Simulation summary

bare W(110), reacted O3 (split into 3 × O (on W)), coverage 0.88 per nm²
functional: r2SCAN on r2SCAN+rVV10 geometries
remark: other products may be lower
work function with the adsorbate present: 4.95 eV

Ru(0001)-(2×2) with 0.25 ML of O in hcp sites, intact adsorbed tricarbonyl(2,3-dimethylbutadiene)ruthenium, adsorption density 0.99 nm⁻²
functional: r2SCAN on r2SCAN+rVV10 geometries
remark: at best metastable, as a reacted form is lower
work function with the adsorbate present: 4.20 eV

TiSi2(001) (Strukturbericht C54, clean surface), intact adsorbed B2H6, adsorption density 0.64 nm⁻²
functional: r2SCAN on r2SCAN+rVV10 geometries
remark: the thin slab distorts; the surface is metastable, as it has a lower form; at best metastable, as a reacted form is lower
work function with the adsorbate present: 3.70 eV

Mo(110) with one threefold-site O atom per two top-layer Mo atoms (2×1 periodicity), reacted TaCl5 (split into Cl4Ta (on Mo and O) and Cl (on Mo)), adsorption density 0.89 nm⁻²
functional: r2SCAN on r2SCAN+rVV10 geometries
remark: other products may be lower
work function with the adsorbate present: 5.43 eV

pristine Cu(111), intact adsorbed BCl3, adsorption density 1.14 nm⁻²
functional: r2SCAN on r2SCAN+rVV10 geometries
work function with the adsorbate present: 4.87 eV

pristine Ir(111), intact adsorbed NH2, adsorption density 0.98 nm⁻²
functional: r2SCAN on r2SCAN+rVV10 geometries
work function with the adsorbate present: 4.96 eV

bare CoSi2(111), ending in a Si-Co-Si trilayer, reacted EtCOOH (split into C3H5O (on Co and Si) and OH (on Si)), coverage 0.91 per nm²
functional: r2SCAN on r2SCAN+rVV10 geometries
remark: other products may be lower
work function with the adsorbate present: 4.68 eV

clean (100) surface of TiN, reacted CF3COOH (split into C2F3O2 (on Ti) and H (on N)), adsorption density 0.86 nm⁻²
functional: r2SCAN on r2SCAN+rVV10 geometries
remark: other products may be lower
work function with the adsorbate present: 3.53 eV

bare RuAl(110), reacted CoCp2 (split into C10H8Co (on Ru) and 2 × H (on Ru)), coverage 1.00 per nm²
functional: r2SCAN on r2SCAN+rVV10 geometries
remark: other products may be lower
work function with the adsorbate present: 3.19 eV

clean (110) surface of NiAl, reacted SnCl4 (split into Cl3Sn (on Al and Ni) and Cl (on Al and Ni)), adsorption density 1.08 nm⁻²
functional: r2SCAN on r2SCAN+rVV10 geometries
remark: other products may be lower
work function with the adsorbate present: 4.98 eV

pristine Rh(111), reacted SiMe3(NHSiMe3) (split into C4H13NSi2 (on Rh) and 2 × CH3 (on Rh)), adsorption density 1.01 nm⁻²
functional: r2SCAN on r2SCAN+rVV10 geometries
remark: other products may be lower
work function with the adsorbate present: 3.65 eV